CoPt2Ni2 in I4mm by rev-vdW-DF2 (remark: doubtful: it includes the strain energy of another functional's geometry) -> ΔHf -0.05 eV/atom
Ag2Pd2AuSn in P1, No. 1 by PET-OMat-S (machine-learned potential) -> polycrystalline shear modulus in the Voigt-Reuss-Hill approximation 25.73 GPa, aggregate Young's modulus Y (VRH) 71.73 GPa, highest phonon frequency at q = 0 for the cell used in the calculation 164.7 cm-1, energy of mixing ΔE_mix (reference states: Ag4AuSn and Pd4AuSn, both in space group C2) -21.85 meV atom⁻¹, ν (Hill average) 0.394, polycrystalline P-wave velocity 3.537 km/s
ZrTiPd in Cmcm, No. 63 by TM -> density of states N(E) averaged over approximately EF ± 0.4 eV 0.767 states/eV per atom, energy of mixing ΔE_mix (reference states: Zr2Pd and Ti2Pd, both in space group I4/mmm) 38.39 meV atom⁻¹
Sc2H2O2SeS in Pm, No. 6 by r²SCAN -> volume per atom 15.3 Å³/atom
Ti3Cu in Pm-3n, No. 223 by BEEF-vdW (remark: doubtful: the average over energy may be far from the value at the Fermi level itself, and can even change the other way) -> density of states N(E) averaged over approximately EF ± 0.2 eV 1.368 states/eV per atom
AgSeO3 in P2_1/m, No. 11, in the AgTeO3 lattice by MACE-MPA-0 (machine-learned potential) (remark: without LO-TO splitting) -> top zone-centre optical mode 773 cm-1
MoTaNb2C2 in P3m1 by r²SCAN -> density of states N(E) averaged over approximately EF ± 0.2 eV 0.344 states/eV per atom, intraband plasma frequency ωp (isotropic average) 4.084 eV, Drude plasma frequency for light polarized in the basal plane 3.968 eV, Drude ħω_p (c-axis component) 4.307 eV, orientation-averaged ρλ product 16.36 10⁻¹⁶ Ω m², basal-plane ρλ 16.76 10⁻¹⁶ Ω m²
Cu3PS4 (copper thiophosphate) in I-42m, No. 121 by GGA-PBEsol -> minimum optical phonon frequency ω_min at the Γ point (imaginary modes negative) 73.28 cm-1